[DFT (r2SCAN)] Al2 Ca1 Mg2 N4 in Cm, No. 8, O dopant on a N site (O_N) (site 3 of 4), O doping level: 3.12%: cell parameter a = 11.29 Å, lattice parameter b = 3.270 Å, cell parameter along the c axis = 8.033 Å, mean dopant-site bond length (CN = 4) = 2.020 Å, volume change per atom = 0.552 %
[DFT (r2SCAN)] Al1 As6 In5 in C2, No. 5, neutral As on the In site (As_In) (site 4 of 5), 36-site supercell, all Δμ = 0 relative to the elemental phases: energy of formation = 2.10 eV
[DFT (r2SCAN)] As1 Au1 Se2 Y4 in P2/m, No. 10, neutral vacancy on the Au sublattice (V_Au), supercell of 32 atoms: mean outward relaxation of the nearest neighbours around the defect = -0.016 Å, largest displacement of a host atom = 0.035 Å
[DFT (PBEsol)] Al4 La2 Si3 Sn1 in Amm2, No. 38: E_form = -0.37 eV per atom
[DFT (r2SCAN)] Cu2HgSiS3Se in Cm, (010) surface, 15.5 Å film: E_surf = 0.49 J m-2
[DFT (r2SCAN)] As1 Ga6 P3 Sb2 in P3m1, No. 156, neutral vacancy on the Ga sublattice (V_Ga) (site 1 of 6), 36-site supercell, all Δμ = 0 relative to the elemental phases (remark: doubtful): energy of formation = 2.48 eV
[DFT (r2SCAN)] Mg1 O4 Zn3 in Cc, No. 9, Ga dopant on a Zn site (Ga_Zn) (site 3 of 3), substitution level 1/12: cell parameter a = 6.500 Å, lattice parameter b = 11.24 Å, cell parameter along the c axis = 6.137 Å, mean dopant-site bond length (CN = 4) = 1.880 Å, volume change per atom = 0.828 %
[DFT (r2SCAN)] P1 Sc1 Sr1(100) in P4/nmm, No. 129, film thickness 16.6 Å: density of states within about 0.2 eV of the Fermi energy = 0.756 states/eV per atom
[WC] As3 Rb1 Zn4 in P4/mmm, No. 123, neutral vacancy on the Rb sublattice (V_Rb), supercell of 32 atoms: calculated gap between the highest occupied and lowest unoccupied levels = 0.000 eV
[DFT (LDA)] Cu1 La1 Mg1 Zn1 in F-43m, No. 216, neutral Zn on the Mg site (Zn_Mg), supercell of 32 atoms: density of states within about 0.4 eV of the Fermi energy = 0.564 states/eV per atom
[DFT (r2SCAN)] Ni3Si4 in C2/m, (001) surface, 9.0 Å film: E_surf = 1.64 J m-2
[hybrid DFT (HSE06)] Mn2 O7 Ta2 in C2/m, No. 12, vanadium dopant on a Ta site, substitution level 1/6 (remark: not the ground state): substitution energy E_sub = 1.46 eV
[rVV10] O1 S1 Sb2 Se1 in C2/m, No. 12: calculated widest band gap in the vicinity of the Fermi level = 0.977 eV, calculated gap between the highest occupied and lowest unoccupied levels = 0.977 eV
[DFT (r2SCAN)] Ge2 Si7 Sn3 in P3m1, No. 156, Al dopant on a Si site (Al_Si) (site 7 of 7), substitution level 1/21: cell parameter a = 4.067 Å, cell parameter along the c axis = 20.18 Å, mean dopant-site bond length (CN = 4) = 2.540 Å, volume change per atom = 0.477 %
[hybrid DFT (HSE06)] As1 Hg1 P1 in P3m1, No. 156: calculated E_gap = 0.00 eV
[hybrid DFT (HSE06)] B2 GdCu(110), film thickness 7.3 Å: density of states within about 0.2 eV of the Fermi energy = 0.724 states/eV per atom, DOS spin polarization near EF = 9.95 %, maximum local spin moment = 7.455 μB
[DFT (PBEsol)] Al1 N2 Sc1 in R3m, No. 160, neutral vacancy on the Sc sublattice (V_Sc) (site 1 of 2), supercell of 32 atoms: net μ_spin per cell = 1 μB, maximum local spin moment = 0.564 μB
[DFT (r2SCAN)] Ca1 Co1 Ni1 Si2(100) in I-4m2, No. 119, film thickness 3.9 Å (remark: doubtful): density of states within about 0.2 eV of the Fermi energy = 0.631 states/eV per atom
[PBEsol+SOC] MgMnC2O6 in R-3, neutral Mn vacancy, 40-atom cell: net μ_spin per cell = 13 μB, maximum local spin moment = 4.359 μB, largest orbital moment magnitude on any atom = 0.014 μB
[DFT (r2SCAN)] In1 Ir4 Ti3 in P4/mmm, No. 123: density of states within about 0.4 eV of the Fermi energy = 0.587 states/eV per atom
[DFT (LDA)] aluminium oxide (Al₂O₃) in Cm, No. 8, neutral vacancy on the O sublattice (V_O) (3-fold site), supercell of 30 atoms: calculated widest band gap in the vicinity of the Fermi level = 3.823 eV, calculated gap between the highest occupied and lowest unoccupied levels = 3.823 eV [experimental value: undoped Al2O3 (phase not stated): band gap 9.0 eV]
[DFT (r2SCAN)] Fe1 Mo1 Ni1 Rh1 in I-4m2, No. 119: cell parameter a = 3.703 Å, cell parameter along the c axis = 7.517 Å
[HISS] In4GaTe5 in Immm, (100) surface, 8.6 Å film: WF = 4.61 eV
[PET-OMAD-S (machine-learned potential)] As4 Cs8 K1 Na1 Rb2 in Imm2, No. 44: modulus of rigidity (Hill average) = 6.66 GPa, Hill Young's modulus EH = 16.85 GPa, Γ-point frequency of the computational cell's topmost phonon branch = 126.8 cm-1, enthalpy of mixing ΔH_mix from the P-6m2 end members Cs₄RbKAs₂ and Cs₄RbNaAs₂ = -0.258 meV atom⁻¹, Poisson's ratio (Voigt–Reuss–Hill average) = 0.264, polycrystalline P-wave velocity = 2.305 km s⁻¹